Calculated properties

Q: What does CAM-B3LYP give for Pb3Hg5Te8 (P3m1)?
A: The calculated smallest direct gap is 2.675 eV.

Q: What does hybrid DFT (HSE06) give for TaYMgBaO6 (F-43m)?
A: The volume is 13 Å³ per atom.